With r2SCAN+rVV10, we obtain for the S_P defect in In₃NP₂ [No. 119] (sublattice concentration 1/10) a substitution energy of -0.72 eV.

Calculations on the (112̄0) face of Mg-Ga compound MgGa [No. 187] (6.3 Å thick) with HSE06 hybrid DFT (remark: doubtful: it includes the strain energy of another functional's geometry) yield a surface energy of 0.67 J/m2.

With PET-OMat-S (machine-learned potential), we obtain for a neutral N vacancy (site 2 of 5) in In6N5As [P3m1] (36-atom cell, from the pure elements) a defect formation energy of 1.19 eV.

With r2SCAN+SOC, we obtain for the (110) face of Ta-Tc-Ir-Al compound TaTcIrAl [No. 216] (8.7 Å thick) a density of states within about 0.2 eV of the Fermi level of 0.519 states/eV per atom.